DFT results

The (100) face of Pd5Ni2 in I4/mmm, #139 (5.4-Å-thick slab) was studied in SevenNet-0 (machine-learned potential), where its surface energy equals 1.52 J/m².

Y2AuZn in Fm-3m, #225 was studied in OFR2, where its density of states within about 0.2 eV of the Fermi level equals 0.660 states/eV per atom.

Within DFT-PBEsol, the (11-20) surface of 3R-CaGe2 in R-3m (7.9 Å film) is found to have a work function of 3.62 eV.

Zr2TaSiC4 in P3m1, #156 was studied in PET-MAD-S 1.6 (machine-learned potential), where its lowest optical phonon at the zone centre (negative if imaginary) equals 70.40 cm⁻¹.

Within DFT (r2SCAN), the point defect H_i⁰ in RbMnO6I in P312, #149 (vs. pure elements, 27 atoms/cell) (remark: doubtful) is found to have a defect formation energy of -0.05 eV.

The (100) surface of Ti3MoN2 in C2/m (8.5 Å film) was studied in rev-vdW-DF2, where its density of states within about 0.2 eV of the Fermi level equals 0.703 states/eV per atom.

Within DFT (r2SCAN), FrLiPo in P4/nmm is found to have a hole mass (harmonic mean over directions) of 0.671 m_e.

Within vdW-DF-cx, Mo3Cu4Al4 in Cm is found to have a density of states within about 0.4 eV of the Fermi level of 0.522 states/eV per atom.

Within hybrid DFT (HSE06), the point defect V_Pt⁰ (site 2 of 4) in Ti2Pt9In in P4/mmm, #123 (24-site supercell) is found to have a density of states within about 0.4 eV of the Fermi level of 0.297 states/eV per atom.

The (110) face of Ti2Se in C2/m, #12 (9.8-Å-thick slab) was studied in r2SCAN+SOC, where its work function equals 3.47 eV.

Within MS-B86bl, VCrIr6 in P-6m2, #187 is found to have a density of states within about 0.4 eV of the Fermi level of 0.619 states/eV per atom.

Within DFT (r2SCAN), the (110) surface of MgCN2 in I-42d (12.6 Å film) (remark: doubtful: the cells may differ in a second way, such as a distortion that only some of them made, so their differences needn't come from the stated change) is found to have a calculated band gap of 4.63 eV.